1. chalcopyrite MgSnAs2, arsenic vacancy: HSE donor level (+/0) above Ev 0.61 eV, donor level (+/0) below Ec 0.69 eV, acceptor level (0/-) above Ev 0.86 eV, acceptor level (0/-) below Ec 0.44 eV
2. HfZrO4 (hafnium zirconium oxide) in Pc, No. 7, tantalum–vacancy complex (Ta_Hf–V_Zr), ordered alloy phase: PBE0 (remark: Ta_Hf–v_Zr(+1) can rearrange into a lower defect; the host may rearrange around Ta_Hf–v_Zr(+1); the host may rearrange around Ta_Hf–v_Zr(0); Ta_Hf–v_Zr can rearrange into a lower defect) donor level (+/0) above Ev 1.71 eV
3. Al2 B2 F2 O6 Sn1 in I4_1/amd, No. 141, antimony at the tin position: r²SCAN with HSE06 band edges (remark: further charges may be stable) triple acceptor level (2-/3-) above Ev 4.90 eV, triple acceptor level (2-/3-) below Ec 0.43 eV
4. B-Nb2O5, oxygen self-interstitial: DD-RSH-CAM double donor level (2+/+) above Ev 1.81 eV, double donor level (2+/+) below Ec 3.10 eV, donor level (+/0) above Ev 2.58 eV, donor level (+/0) below Ec 2.33 eV, transition level (0/2-) above Ev 3.24 eV, transition level (0/2-) below Ec 1.66 eV
5. B1 N1 in F-43m, No. 216, carbon–silicon complex (C_B–Si_B): PBE0 (remark: at or just beyond a band edge in HSE06) acceptor level (0/-) above Ev 6.20 eV, acceptor level (0/-) below Ec 0.36 eV
6. KZn4P3 (potassium zinc phosphide) in R-3m, No. 166, phosphorus vacancy, on the 6c site with fractional coordinates (0, 0, 0.27): HSE (remark: further charges may be stable) donor level (+/0) above Ev 1.20 eV, donor level (+/0) below Ec 0.00 eV
7. tetragonal Sr2MgMoO6, niobium at the molybdenum position: HSE transition level (+/-) above Ev 0.83 eV, transition level (+/-) below Ec 2.71 eV
8. WMoS4 in Amm2, Re on Mo's site: DD-RSH-CAM donor level (+/0) above Ev 1.12 eV, donor level (+/0) below Ec 0.46 eV